## a free-standing (111) film of 4 cation layers cut from non-polar orthorhombic (Pbcn) ZrO2, indexed on a 5.0 × 5.6 × 5.2 Å cell, bare
r²SCAN+rVV10 results
remark: not checked against measurements; the Pbcn crystal isn't quite a minimum; it may have no barrier to the lower form; only metastable
mean bond length of surface oxygen with 2 cation neighbours: 2.00 Å
average Bader charge of 2-fold coordinated surface O: -1.27 e
mean bond length of surface oxygen with 3 cation neighbours: 2.14 Å
average Bader charge of 3-fold coordinated surface O: -1.36 e

## a free-standing (001) film of 5 cation layers cut from monoclinic (P21/c) Hf0.5Zr0.5O2, Hf and Zr in alternate planes, bare
r²SCAN+rVV10 results
remark: not checked against measurements
average bond length of 2-fold coordinated O at the surface with the higher vacuum level: 2.03 Å
average Bader charge of O bonded to 2 cations at the surface with the higher vacuum level: -1.28 e
average bond length of 3-fold coordinated O at the surface with the higher vacuum level: 2.06 Å
average Bader charge of O bonded to 3 cations at the surface with the higher vacuum level: -1.28 e
average bond length of 4-fold coordinated O at the surface with the higher vacuum level: 2.24 Å
average Bader charge of O bonded to 4 cations at the surface with the higher vacuum level: -1.37 e

## freestanding HfO2 membrane with (001) faces and 6 cation layers, derived from the polar oIII polymorph (Pca2_1), polar axis c, at -3% biaxial strain, bare, faces named by its polarization as cut
r²SCAN+rVV10 results
remark: not checked against measurements; the film left that phase as it relaxed, and what it became depends on the search
average M–O_2c bond length on the negative polar face: 2.00 Å
average Bader charge of O bonded to 2 cations at the negative polar face: -1.26 e
average M–O_3c bond length on the negative polar face: 2.05 Å
average Bader charge of O bonded to 3 cations at the negative polar face: -1.29 e
average M–O_4c bond length on the negative polar face: 2.21 Å
average Bader charge of O bonded to 4 cations at the negative polar face: -1.34 e

## self-standing TiO2(001) film of 6 cationic layers derived from the bulk brookite structure, indexed on a 9.2 × 5.4 × 5.1 Å cell, in-plane lattice relaxed, with areas as cut, bare
r²SCAN+rVV10 results
remark: not checked against measurements
mean bond length of surface oxygen with 2 cation neighbours: 1.83 Å
average Bader charge of 2-fold coordinated surface O: -1.12 e